Calculated properties

SrCaGe (P-62m) by GGA-PBEsol -> calculated bandgap energy 0.0 eV
Cs2AlHF4 (P4/mmm) by SevenNet-l3i5 (machine-learned potential) -> bulk modulus B 22 GPa
Pt5PdTe6S6 (Cm) by DFT-LDA -> density of electronic states g(E) within roughly 0.4 eV on either side of the Fermi level 0.285 states/eV per atom
FeCu2In4 (Fmmm) by PBEsol+DMFT -> largest screened d-shell local moment in the paramagnetic phase 1.693 Bohr magnetons, maximum instantaneous local moment of a d shell 2.185 Bohr magnetons, effective mass enhancement 3.829
CsRbAuCl (R3m) by PET-OMAD-S (machine-learned potential) -> bulk modulus B 13 GPa
RhPtNi2 (I-4m2) by MACE-MPA-0 (machine-learned potential) -> ΔEf 0.0 eV atom⁻¹
W3MoGeSi7 (Imm2) by HSE06 hybrid DFT -> density of electronic states g(E) within roughly 0.4 eV on either side of the Fermi level 0.071 states/eV per atom
ZrNb2Pt (Ama2) by r2SCAN meta-GGA -> Zr–neighbour distance averaged over the 14 closest atoms 3.058 Å
MgYNi2Si2 (P-3m1) by HSE06 hybrid DFT (remark: doubtful: it includes the strain energy of another functional's geometry) -> ΔEf -0.7 eV atom⁻¹
Co8BC3 (C2/m) by GGA-PBEsol (remark: doubtful: it relaxed to a cell whose proportions differ from the given one's by over 8%) -> atomic volume 9 A^3/atom
InAlAsSb (P3m1), Pb-on-In substitution (next to 1 As and 3 Sb), 1 in 8 by DFT-LDA -> calculated energy of the lowest unoccupied state relative to the highest occupied state 0.000 eV
AgCu2AuSn2 (Cmcm), (010) surface, 18.9 Å film by GGA-PBEsol -> surface energy γ 0.7 J/m²
Heusler HfNi2Al (Fm-3m), (110) slab, 8.5 Å film by HSE06 hybrid DFT -> vacuum work function 4.0 eV
In4GaPAs4 (Cm), (010) surface, 8.4 Å film by HSE06 hybrid DFT -> surface energy γ 0.6 J/m²
In2Al3P4Sb (Cm), (010) slab, 4.1 Å film by HSE06 hybrid DFT -> conduction band minimum below the vacuum level 3.4 eV
MgPtIn4 (I4/mcm), Ni-on-Pt substitution, 1 in 4 by r2SCAN meta-GGA -> unit-cell edge length a 6.904 Å, lattice parameter c 11.03 Å, ⟨dNN⟩ (dopant site, 10-fold coordination) 2.810 Å, per-atom volume change ΔV/V0 -1.026 %
TaNbN (P-3m1), (11-20) surface, 9.3 Å film by HSE06 hybrid DFT -> vacuum work function 3.6 eV
SrCa2Au (P4mm), (110) slab, 5.3 Å film by DFT-LDA -> calculated bandgap energy 0.0 eV
Pb2CdSe3 (P-3m1), (10-10) slab, 3.6 Å film by HSE12 -> ionization potential 5.0 eV
Zr3VN4 (R-3m), Co-on-vanadium substitution, 1 in 4 by PBEsol+DMFT -> largest screened d-shell local moment in the paramagnetic phase 1.927 Bohr magnetons, maximum instantaneous local moment of a d shell 2.409 Bohr magnetons
Ge3Si2 (C2/c), neutral Ge self-interstitial, 50-atom cell, Ge-rich by r2SCAN+SOC (remark: doubtful: it includes the strain energy of another functional's geometry) -> formation energy E_f 4.4 eV
MnSbTe (P21/c), (001) slab, 8.9 Å film by BEEF-vdW (remark: doubtful: it includes the strain energy of another functional's geometry) -> surface energy γ 0.4 J/m²
LaHBr2 (P63/mmc), sheet, 2 layers by rev-vdW-DF2 -> conduction band minimum below the vacuum level 3.5 eV
Cr2Ti3NbN6 (P3m1), neutral O at an interstitial site, 48-atom cell, from the pure elements by OFR2 (remark: doubtful: it includes the strain energy of another functional's geometry) -> formation energy E_f 1.9 eV